First-principles data

- SiC, silver diffusing interstitially, 3C, 1+ charge state: RPA+ on r2SCAN's orbitals (remark: this method missed its lab check) migration energy barrier for 3D percolation 1.17 eV
- Rh0.508Cu0.492 in No. 225, random solid solution: r2SCAN alloy mixing energy E_mix 57.1 meV per atom, regular-solution interaction parameter 0.229 eV per shared site, ρ 10.85 g/cc, volume in excess of the Vegard's law prediction 1.8 %
- rock-salt LiH, Cr_Li, under the most favorable growth conditions for the defect: r2SCAN with HSE06 band edges E_f(q = +5, EF = E_VBM) -4.38 eV, E_f(q = +4, EF = E_VBM) -4.22 eV, E_f(q = +3, EF = E_VBM) -3.77 eV, E_f(q = +2, EF = E_VBM) -3.55 eV, E_f(q = +1, EF = E_VBM) -1.23 eV, E_f(q = 0, EF = E_VBM) 1.86 eV
- chalcopyrite MgGeAs2, Ge_As: r2SCAN with HSE06 band edges (0/−1) defect level above the top of the valence band 0.63 eV, (0/−1) defect level below the bottom of the conduction band 0.88 eV
- Y7LaO12 in No. 15, Ni_Y, frac. coords [0.22, 0.25, 0.72], Wyckoff symbol 8f: r2SCAN with HSE06 band edges zero-phonon line for electron capture in charge state 0 3.67 eV, Franck–Condon shift for electron capture at charge 0 1.27 eV, average phonon energy ⟨ħω⟩ for electron trapping at a defect of charge 0 63 meV, lower bound on the electron–phonon coupling strength (Huang–Rhys S) for electron capture at defect charge 0 20.0, classical barrier for electron capture by multiphonon emission at a center of charge 0 1.15 eV, peak photon energy emitted if electron capture by the 0 charge state is radiative 2.41 eV
- Ba4Si2Te5Se3 in No. 1, (001) facet, Ba-terminated, with Te beneath, from the bulk band edges: HSE06 electron affinity 2.00 eV
- SnZn2SiP4 in No. 82, As_Si, under the most favorable growth conditions for the defect: r2SCAN with HSE06 band edges E_form (EF at midgap) 1.17 eV
- cubic NbBaO3, (111) facet, terminated by half a layer of Nb, with BaO3 beneath: r2SCAN work function Φ 2.96 eV
- SbAs3Te6 in No. 11, (10-2) facet, Te-terminated, with SbTe beneath: r2SCAN+rVV10 change in distance of the outermost Te atoms from the slab midplane on relaxation 0.03 angstrom
- BeO in No. 186, V_Be-mediated Mg_Be diffusion, wurtzite, 2- charge state: r2SCAN Em in the (0 0 1) plane 1.75 eV, energy of the highest-lying transition state in which the impurity atom moves 0.44 eV, three-dimensional diffusion barrier (upper limit) 1.86 eV
- forsterite (Mg2SiO4) in Pnma, interstitial Mg: r2SCAN with HSE06 band edges (remark: further charges may be stable) 300 K emission peak width (FWHM) for capture of a VBM hole by the +1 charge state 0.70 eV
- Th2S5 in No. 60, F_S, Wyckoff position 4c at (0, 0.75, 0.25), growth conditions giving the defect its lowest formation energy: r2SCAN with HSE06 band edges (remark: further charges may be stable) E_f(q = +1, EF = E_VBM) 0.19 eV, E_f(q = -1, EF = E_VBM) 4.40 eV
- K2NaInSb2 in Cmce, (130) surface, ending in K over Sb, K, NaIn, Sb, K and Sb, from the bulk band edges: HSE06 electron affinity 1.74 eV
- ScSbSe3 in No. 160, F_Se, on the 3a site, fractional coordinates 0, 0, 0.38: r2SCAN+rVV10 with HSE06 band edges (+1/−1) defect level above the top of the valence band 0.75 eV, (+1/−1) defect level below the bottom of the conduction band 0.49 eV
- MgSeO3 in No. 62, V_O, Wyckoff position 8d at (0.18, 0.08, 0.36): DD-RSH-CAM (+2/+1) defect level above the top of the valence band 2.13 eV, (+2/+1) defect level below the bottom of the conduction band 4.97 eV, (+1/0) defect level above the top of the valence band 2.87 eV, (+1/0) defect level below the bottom of the conduction band 4.23 eV
- Hg3Cu6As4S12 in No. 146, V_Cu, 9b position, fractional coordinates 0.03, 0.6, 0, optimal growth conditions for forming the defect: r2SCAN with HSE06 band edges E_form (EF at midgap) 0.03 eV
- K2Zn(H2P2O7)2·2H2O in No. 2, Mn_Zn: r2SCAN with HSE06 band edges zero-phonon line for electron capture in charge state +1 4.38 eV, Franck–Condon shift for electron capture at charge +1 1.75 eV, average phonon energy ⟨ħω⟩ for electron trapping at a defect of charge +1 103 meV, classical barrier for electron capture by multiphonon emission at a center of charge +1 0.98 eV, peak photon energy emitted if electron capture by the +1 charge state is radiative 2.62 eV, PL band width W(300 K) for electron capture by the +1 state 1.02 eV
- alpha-quartz SiO2 in No. 154, Hf_Si–C_O: PBE0 (remark: C_O–Hf_Si(+1) may not be converged; the host may rearrange around C_O–Hf_Si(+1)) (+1/0) defect level above the top of the valence band 3.49 eV
- Zr0.5Fe0.5Pt3 in No. 221, random solid solution: r2SCAN site-averaged size of the atomic-sphere spin moment on iron 3.66 μ_B
- RbHSO4 in Pc, O vacancy: HSE06 (remark: further charges may be stable) (+2/+1) defect level above the top of the valence band 1.09 eV, (+2/+1) defect level below the bottom of the conduction band 6.28 eV, (+1/0) defect level above the top of the valence band 1.52 eV, (+1/0) defect level below the bottom of the conduction band 5.85 eV
- Ta2P in No. 58, (110) facet, Ta-terminated, with Ta beneath: r2SCAN work function Φ 4.04 eV
- CdHgTe2 in No. 31, (110) facet, CdHgTe2-terminated, with CdHgTe2 beneath, from the bulk band edges: HSE06 E_vac − E_VBM 5.47 eV
- Cu3VSe4 in P-43m, (100) surface, ending in half a plane of Cu over 2 Se, from the bulk band edges: r2SCAN E_vac − E_VBM 4.49 eV
- monoclinic HfO2 in P21/c, Lu on Hf's site next to N on O's site: PBE0 (remark: the host may rearrange around Lu_Hf–N_O(+3); the host may rearrange around Lu_Hf–N_O(+2)) (+3/+2) defect level above the top of the valence band 1.82 eV